With r2SCAN meta-GGA, we obtain for InBAsBi (space group R3m, No. 160) a formation energy of 0.22 eV atom⁻¹.
Calculations on Al$_{2}$HgS$_{4}$ (space group I$\bar{4}$, No. 82) with r2SCAN meta-GGA yield a formation energy of -1.00 eV atom⁻¹.
With revTPSS, we obtain for SrCaAl4Si4 (space group P2/m) (remark: doubtful: it includes the strain energy of another functional's geometry) a formation energy of -0.30 eV atom⁻¹.
Calculations on GeSiC (space group P3m1) with DFT (PBEsol) yield a formation energy of 0.36 eV atom⁻¹.
With MACE-MPA-0 (machine-learned potential), we obtain for TiPbCSn (space group Pmm2, No. 25) a formation energy of 0.83 eV atom⁻¹.
With DFT (PBEsol), we obtain for hexagonal BaZrSe3 (space group P63/mmc) (remark: doubtful: it includes the strain energy of another functional's geometry) a formation energy of -1.61 eV atom⁻¹.
Calculations on Si4GeSn3 (space group P2) with DFT-LDA (remark: doubtful: it includes the strain energy of another functional's geometry) yield a formation energy of 0.13 eV atom⁻¹.
With r2SCAN meta-GGA, we obtain for In$_{2}$SnTe$_{4}$ (space group I$\bar{4}$m2, No. 119) a formation energy of -0.26 eV atom⁻¹.
With DFT (PBEsol), we obtain for Zr3Mo2VN6 (space group P3m1) a formation energy of -1.08 eV atom⁻¹.
With PBE+SOC, we obtain for Hg$_{6}$S$_{3}$Se$_{2}$Te (space group Cm, No. 8) (remark: doubtful: it includes the strain energy of another functional's geometry) a formation energy of -0.28 eV atom⁻¹.
With DFT (PBE), we obtain for Pd$_{3}$Pt$_{3}$Fe$_{2}$ (space group P4mm, No. 99) (remark: doubtful: it includes the strain energy of another functional's geometry) a formation energy of -0.16 eV atom⁻¹.
Calculations on CdPbSe$_{2}$ (space group P$\bar{6}$m2, No. 187) with r2SCAN meta-GGA (remark: doubtful: it includes the strain energy of another functional's geometry) yield a formation energy of -0.45 eV atom⁻¹.
With LAK, we obtain for Pb$_{2}$O$_{3}$ (space group P2$_{1}$/c, No. 14) a formation energy of -1.27 eV atom⁻¹. Experiment gives it a formation enthalpy of -491.7 kJ/mol, or -1.019 eV/atom (298 K).
Calculations on NiCo$_{3}$Si$_{4}$ (space group R3, No. 146) with DFT-LDA (remark: doubtful: it includes the strain energy of another functional's geometry) yield a formation energy of -0.74 eV atom⁻¹.
Calculations on AlInO$_{3}$ (space group R32, No. 155) with DFT (PBEsol) yield a formation energy of -2.32 eV atom⁻¹.
With rev-vdW-DF2, we obtain for In$_{4}$C$_{2}$Sn (space group R3m, No. 160) a formation energy of 0.72 eV atom⁻¹.
Calculations on GaMg$_{4}$Sb (space group R$\bar{3}$m, No. 166) with DFT (PBEsol) yield a formation energy of -0.22 eV atom⁻¹.
Calculations on Cu$_{2}$SrBaO$_{4}$ (space group Amm2, No. 38) with revTPSS (remark: doubtful: it includes the strain energy of another functional's geometry) yield a formation energy of -1.63 eV atom⁻¹.
Calculations on Ga$_{4}$PAsSb$_{2}$ (space group Pm, No. 6) with DFT (PBE) yield a formation energy of -0.24 eV atom⁻¹.
With DFT (PBE), we obtain for AlGaP$_{2}$ (space group Ima2, No. 46) a formation energy of -0.52 eV atom⁻¹.
With rVV10, we obtain for InB$_{2}$N$_{2}$P (space group Amm2, No. 38) a formation energy of 0.01 eV atom⁻¹.
With r2SCAN meta-GGA, we obtain for BiMgSr$_{2}$O$_{6}$ (space group Fm$\bar{3}$m, No. 225) a formation energy of -2.14 eV atom⁻¹.
Calculations on a sheet of TiVTe4 with PET-OMat-S (machine-learned potential) yield a formation energy of -0.51 eV atom⁻¹.
With SevenNet-l3i5 (machine-learned potential), we obtain for BeGeF$_{4}$ (space group Pnma, No. 62) (remark: doubtful: it includes the strain energy of another functional's geometry) a formation energy of -2.69 eV atom⁻¹.
Calculations on Si6C5Ge (space group Cm) with PET-OMat-S (machine-learned potential) yield a formation energy of 0.01 eV atom⁻¹.
Calculations on AlGaCu (space group R$\bar{3}$m, No. 166) with DFT (PBEsol) yield a formation energy of -0.15 eV atom⁻¹.
With PET-OMat-S (machine-learned potential), we obtain for MoCrC$_{2}$ (space group P4/mmm, No. 123) a formation energy of 0.13 eV atom⁻¹.
With optB88-vdW, we obtain for ZnSiN2 (space group P-6m2) (remark: doubtful: it includes the strain energy of another functional's geometry) a formation energy of 0.29 eV atom⁻¹.
With vdW-DF-cx, we obtain for ZrHf$_{4}$C$_{2}$N$_{3}$ (space group Imm2, No. 44) (remark: doubtful: it includes the strain energy of another functional's geometry) a formation energy of -1.66 eV atom⁻¹.
With MS2, we obtain for Co$_{3}$Ti$_{3}$Ge$_{2}$Si (space group P$\bar{6}$2m, No. 189) (remark: doubtful: it includes the strain energy of another functional's geometry) a formation energy of -0.68 eV atom⁻¹.
With DFT (PBEsol), we obtain for CuPTe2 (space group R-3m, no. 166) a formation energy of 0.10 eV atom⁻¹.
With vdW-DF2, we obtain for VTlP$_{2}$Br$_{2}$ (space group P$\bar{6}$m2, No. 187) (remark: doubtful: it includes the strain energy of another functional's geometry) a formation energy of -0.51 eV atom⁻¹.